Simulation summary

Calculations on orthorhombic NbCo₆Al₅ [No. 65] with DFT-PBEsol yield a lattice constant a of 4.068 Å, a lattice constant b of 12.19 Å and a lattice constant c of 5.714 Å. Calculations on monoclinic ordered ZrSe₀.₅S₁.₅ [No. 6] with r2SCAN+D3(BJ) yield a lattice constant a of 5.949 Å, a lattice constant b of 3.699 Å, a lattice constant c of 6.405 Å, a density of 4.213 g/cm³, a mean distance to the nearest neighbour of 2.580 Å and a mean distance from S to its 3 nearest neighbours of 2.563 Å. With DFT-r2SCAN, we obtain for a Se(Cl) center (6-fold site) in tetragonal Cs₂ScCl₅ [No. 123] (1 in every 20 substituted) a lattice constant a of 7.508 Å, a lattice constant c of 5.101 Å, a mean distance from the doped site to its 2 nearest neighbours of 2.624 Å and a change in volume per atom of 1.356 %. Calculations on Hf substituting for Cu (site 1 of 2) in Cu3PS4 [Pmn21] (1 in 12) with DFT-r2SCAN yield a lattice constant a of 7.298 Å, a lattice constant b of 6.231 Å, a lattice constant c of 6.262 Å, a mean distance from the doped site to its 4 nearest neighbours of 2.416 Å and a change in volume per atom of 3.961 %. Calculations on a F(O) center (3-fold site) in orthorhombic SrCu₂O₃ [No. 65] (dopant: F, 5.56%) with DFT-r2SCAN yield a lattice constant a of 3.965 Å, a lattice constant b of 11.48 Å, a lattice constant c of 3.497 Å, a mean distance from the doped site to its 3 nearest neighbours of 2.089 Å and a change in volume per atom of 0.613 %. With DFT-r2SCAN, we obtain for Cr substituting for V in V2W [I4/mmm] (1 in 18) a lattice constant a of 3.046 Å, a lattice constant c of 9.062 Å, a mean distance from the doped site to its 8 nearest neighbours of 2.603 Å and a change in volume per atom of -0.570 %. Calculations on tetragonal MgHfZrAg [No. 99] with DFT-r2SCAN yield a lattice constant a of 3.195 Å, a lattice constant c of 8.215 Å, a density of 7.956 g/cm³, a mean distance to the nearest neighbour of 2.942 Å and a shortest distance between two atoms of 2.847 Å. Calculations on a Sb(S) center (site 2 of 3) in monoclinic Bi₃PS₃ [No. 11] (1 in every 12 substituted) with DFT-r2SCAN (remark: doubtful: the cells may differ in a second way, such as a distortion that only some of them made, so their differences needn't come from the stated change) yield a lattice constant a of 8.282 Å, a lattice constant b of 4.064 Å, a lattice constant c of 11.57 Å, a mean distance from the doped site to its 3 nearest neighbours of 3.013 Å and a change in volume per atom of 1.287 %. Calculations on tetragonal RhCu₂In [No. 119] with DFT-r2SCAN yield a lattice constant a of 3.927 Å and a lattice constant c of 7.376 Å. Calculations on a (311) slab of AuAl₂ (purple plague) (thickness t ≈ 13 Å) with DFT-PBEsol yield a lattice constant a of 4.245 Å, a lattice constant b of 14.08 Å, a mean distance to the nearest neighbour of 2.567 Å and a height between the outermost atoms of 11.54 Å. With DFT-r2SCAN, we obtain for Hf substituting for Ba (5-fold site) in Ba4Au3 [P-1] (1 in 20) a lattice constant a of 4.734 Å, a lattice constant b of 8.150 Å, a lattice constant c of 8.860 Å, a mean distance from the doped site to its 5 nearest neighbours of 2.763 Å and a change in volume per atom of -2.785 %. Calculations on monoclinic ordered Ge₀.₇₅Si₀.₂₅ [No. 12] with DFT-r2SCAN yield a lattice constant a of 25.98 Å, a lattice constant b of 3.972 Å, a lattice constant c of 6.864 Å and a β of the conventional cell of 95.00 °. With DFT-r2SCAN, we obtain for an Y(Ag) center in α-silver aluminate (dopant: Y, 25%) a lattice constant a of 2.904 Å, a lattice constant c of 18.99 Å, a mean distance from the doped site to its 2 nearest neighbours of 2.182 Å and a change in volume per atom of 4.988 %. With DFT-r2SCAN, we obtain for O substituting for N (site 7 of 7) in Y3Sc4N7 [I4mm] (14.3% O) a lattice constant a of 3.303 Å, a lattice constant c of 32.83 Å, a mean distance from the doped site to its 6 nearest neighbours of 2.382 Å and a change in volume per atom of -0.832 %. Calculations on Si substituting for N in CuCNS [P63mc] (1 in 8) with DFT-r2SCAN yield a lattice constant a of 3.777 Å, a lattice constant c of 11.12 Å, a mean distance from the doped site to its nearest neighbour of 1.640 Å and a change in volume per atom of 1.393 %. Calculations on an Au(Pb) center in zero-dimensional perovskite tetracesium lead hexabromide (1 in every 4 substituted) with DFT-r2SCAN yield a lattice constant a of 13.72 Å, a lattice constant c of 17.42 Å, a mean distance from the doped site to its 6 nearest neighbours of 2.885 Å and a change in volume per atom of -0.625 %.